Simulation summary

According to optB88-vdW//rev-vdW-DF2, the surface reaction BCl3_ads → BCl2_ads + Cl_ads on single-crystal Rh(111) (remark: the same calculation in rev-vdW-DF2 missed its lab check) has an activation barrier relative to the adsorbed reactant of 0.08 eV and an Ea,app (from the gas-phase reactant) of -1.33 eV.